DFT results

ordered GaP₀.₈As₀.₂ [R3m] (-0.8% strain applied along the [11̄00] axis) was studied in PBEsol, where its cell volume per atom equals 20.5 A^3/atom. Within SevenNet-l3i5 (machine-learned potential), Zr₃Ge₃N₈ [R3] ((0001) in-plane biaxial strain of +1.6%) (remark: doubtful: it relaxed to a cell whose proportions differ from the given one's by over 8%) is found to have a cell volume per atom of 13.2 A^3/atom. MoZrTi₂C₄ [C2/m] ((001) in-plane biaxial strain of -0.5%) was studied in PET-MAD-S 1.6 (machine-learned potential), where its cell volume per atom equals 10.8 A^3/atom. ordered Hf₀.₅Ti₀.₅O₂ [I4₁md] (pressure: 15 GPa) was studied in MACE-MPA-0 (machine-learned potential), where its cell volume per atom equals 11.0 A^3/atom. ZrLaBr₂ [R3m] ((0001) in-plane biaxial strain of +1%) was studied in LDA, where its cell volume per atom equals 28.2 A^3/atom. Within GFN1-xTB (tight binding), ordered W₀.₅Mo₀.₅Se₂ [P6̄m2] (remark: doubtful: it relaxed to a cell whose proportions differ from the given one's by over 8%) is found to have a cell volume per atom of 19.3 A^3/atom. beta-CoAl was studied in SevenNet-0 (machine-learned potential), where its cell volume per atom equals 11.6 A^3/atom. Within rev-vdW-DF2, Sn₄Si₄C₅Ge₃ [P3m1] (pressure: 6 GPa) is found to have a cell volume per atom of 16.2 A^3/atom. Within rev-vdW-DF2, InB₇N₈ [Cmm2] (pressure: 4 GPa) is found to have a cell volume per atom of 9.1 A^3/atom. Within PBEsol, Re₃LaSi₂ [P6/mmm] is found to have a cell volume per atom of 17.0 A^3/atom. Within PBE+D3(BJ), Sn2S3Se [P3m1] (at 1 GPa) is found to have a cell volume per atom of 22.6 A^3/atom. Within r2SCAN, TiSiO₄ [P3̄m1] is found to have a cell volume per atom of 20.2 A^3/atom.